Task: estimate the r2SCAN result for an In atom (bonded to 7 O; 2.70 Å from the defect) at interstitial H (charge +1; as a hydroxyl; nearest metals In at 2.4 Å, In at 2.6 Å, In at 2.7 Å, In at 2.7 Å and Ga at 2.9 Å) in amorphous In-Ga-O with In:Ga = 2:1 (remark: such values missed their lab check, which had only other elements; a learned potential made the glass; the sign means little, as η is near 1).
Answer: indium-115 quadrupolar coupling C_Q -256 MHz and η (EFG) 0.98

Q: What does r2SCAN give for an In atom (with a share of the trapped electrons; neighbours O at 2.12, 2.15, 2.20 and 2.25 Å; nearest metal Ga at 2.64 Å; 2.21 Å from the defect) at an O vacancy (charge 0; the missing O was bonded to 3 In and 1 Ga; nearest metals Ga at 1.7 Å, In at 2.2 Å, In at 2.5 Å, In at 2.6 Å and Zn at 3.1 Å) in amorphous InGaZnO_x (In/Ga/Zn molar ratio 1/3/2) (remark: such values missed their lab check, which had only other elements; a learned potential made the glass)?
A: The indium-115 quadrupolar coupling C_Q is 232 MHz and the η (EFG) is 0.10.

Task: estimate the r2SCAN result for an In atom (bonded to 5 O; 3.50 Å from the defect) at interstitial H (charge -1; as a hydroxyl; nearest metals Zn at 2.5 Å, In at 2.6 Å, Zn at 2.6 Å, In at 3.0 Å and Zn at 3.0 Å) in amorphous InGaZnO4 of low density (4.75 g/cm³) (remark: such values missed their lab check, which had only other elements; a learned potential made the glass; it may ionize in a larger cell; metals trap two of the electrons, and in HSE06 such forms are almost never as stable as charge +1).
Answer: indium-115 quadrupolar coupling C_Q -79 MHz and η (EFG) 0.67

Task: estimate the r2SCAN result for an In atom (bonded to 6 O; to 5 O without the defect; 3.72 Å from the defect) at an O vacancy (charge +2; the missing O was bonded to 2 In and 1 Ga; nearest metals Ga at 2.5 Å, In at 2.5 Å, In at 2.6 Å, Ga at 2.7 Å and In at 3.4 Å) in amorphous In-Ga-O with In:Ga = 1:1 (remark: such values missed their lab check, which had only other elements; a learned potential made the glass).
Answer: indium-115 quadrupolar coupling C_Q -217 MHz and η (EFG) 0.82

Task: estimate the r2SCAN result for an In atom (with a share of the trapped electrons; neighbours O at 2.18, 2.26, 2.35 and 2.46 Å; nearest metal Zn at 2.60 Å; 4.01 Å from the defect) at interstitial H (charge -1; as a hydroxyl; nearest metals In at 2.5 Å, Zn at 2.5 Å, In at 2.6 Å, In at 2.6 Å and Zn at 2.7 Å) in amorphous InGaZnO_x (In/Ga/Zn molar ratio 2/1/1) (remark: such values missed their lab check, which had only other elements; a learned potential made the glass; metals trap two of the electrons, and in HSE06 such forms are almost never as stable as charge +1).
Answer: indium-115 quadrupolar coupling C_Q -413 MHz and η (EFG) 0.29

Q: What does HSE06 on r2SCAN geometries give for an In atom (bonded to 5 O at 2.02 to 2.25 Å) in amorphous InGaZnO_x (In/Ga/Zn molar ratio 5/1/3) (quenched structure 2, no defects) (remark: such values missed their lab check, which had only other elements; a learned potential made the glass; the sign means little, as η is near 1)?
A: The indium-115 quadrupolar coupling C_Q is 204 MHz.

Q: What does LAK on r2SCAN geometries give for an In atom (with a share of the trapped electrons; neighbours O at 2.16, 2.18, 2.35, 2.46 and 2.47 Å; nearest metal In at 2.81 Å; 4.37 Å from the defect) at interstitial H (charge -1; as a hydroxyl; nearest metals Ga at 2.3 Å, In at 2.4 Å, Zn at 2.7 Å, In at 2.7 Å and Zn at 2.8 Å) in amorphous InGaZnO_x (In/Ga/Zn molar ratio 2/1/2) (remark: such values missed their lab check, which had only other elements; a learned potential made the glass; it may ionize in a larger cell; metals trap two of the electrons, and in HSE06 such forms are almost never as stable as charge +1)?
A: The indium-115 quadrupolar coupling C_Q is -350 MHz and the η (EFG) is 0.47.

Task: estimate the r2SCAN result for an In atom (with a share of the trapped electrons; neighbours O at 2.09, 2.18, 2.23 and 2.49 Å; nearest metal Zn at 3.06 Å; 1.69 Å from the defect) at an O vacancy (charge 0; the missing O was bonded to 3 In and 1 Zn; nearest metals In at 1.7 Å, In at 2.1 Å, Zn at 2.3 Å, In at 2.4 Å and Zn at 3.3 Å) in amorphous InGaZnO_x (In/Ga/Zn molar ratio 4/1/1) (remark: such values missed their lab check, which had only other elements; a learned potential made the glass; it may ionize in a larger cell).
Answer: indium-115 quadrupolar coupling C_Q 159 MHz and η (EFG) 0.47

Task: estimate the HSE06 on r2SCAN geometries result for an In atom (bonded to 5 O; 3.58 Å from the defect) at an O vacancy (charge +2; the missing O was bonded to 1 In and 2 Ga; nearest metals Ga at 2.1 Å, In at 2.3 Å, Ga at 2.8 Å, In at 3.4 Å and Ga at 3.4 Å) in amorphous In-Ga oxide (In:Ga = 3:1) (remark: such values missed their lab check, which had only other elements; a learned potential made the glass; includes a lasting rearrangement of the glass).
Answer: indium-115 quadrupolar coupling C_Q -346 MHz

Task: estimate the HSE06 on r2SCAN geometries result for an In atom (bonded to 5 O; to 6 O without the defect; 3.31 Å from the defect) at interstitial H (charge +1; as a hydroxyl; nearest metals Ga at 2.4 Å, Zn at 2.5 Å, Ga at 3.2 Å, In at 3.3 Å and In at 3.6 Å) in amorphous InGaZnO_x (In/Ga/Zn molar ratio 1/1/2) (remark: such values missed their lab check, which had only other elements; a learned potential made the glass).
Answer: indium-115 quadrupolar coupling C_Q 312 MHz

Q: What does HSE06 on r2SCAN geometries give for an In atom (with a share of the trapped electrons; neighbours O at 2.12, 2.14, 2.17 and 2.22 Å; nearest metal Ga at 2.75 Å; 3.86 Å from the defect) at interstitial H (charge -1; as a hydroxyl; nearest metals Ga at 2.5 Å, Ga at 2.7 Å, In at 2.8 Å, In at 3.0 Å and Ga at 3.2 Å) in amorphous InGaZnO_x (In/Ga/Zn molar ratio 2/3/1) (remark: such values missed their lab check, which had only other elements; a learned potential made the glass; it may ionize in a larger cell; metals trap two of the electrons, and in HSE06 such forms are almost never as stable as charge +1; the sign means little, as η is near 1)?
A: The indium-115 quadrupolar coupling C_Q is 230 MHz and the η (EFG) is 0.94.

Task: estimate the LAK on r2SCAN geometries result for an In atom (with a share of the trapped electrons; neighbours O at 2.11, 2.19, 2.22 and 2.24 Å; nearest metal In at 2.86 Å; 2.38 Å from the defect) at interstitial H (charge -1; as a hydroxyl; nearest metals Ga at 2.3 Å, In at 2.4 Å, In at 2.4 Å, Zn at 2.5 Å and Ga at 2.5 Å) in amorphous In-Ga-Zn oxide (In:Ga:Zn = 2:2:1) (remark: such values missed their lab check, which had only other elements; a learned potential made the glass; it may ionize in a larger cell; metals trap two of the electrons, and in HSE06 such forms are almost never as stable as charge +1).
Answer: indium-115 quadrupolar coupling C_Q 253 MHz and η (EFG) 0.20